Computed values

m-ZrO2, argon interstitial (Ar_{i}), most stable configuration on the diffusion path by GGA-PBEsol (remark: not checked against measurements) → lowest principal value of the elastic dipole (positive if it expands the crystal) (charge 0) 11.2 eV, middle principal value of the elastic dipole (positive if it expands the crystal) (charge 0) 14.0 eV, highest principal value of the elastic dipole (positive if it expands the crystal) (charge 0) 16.8 eV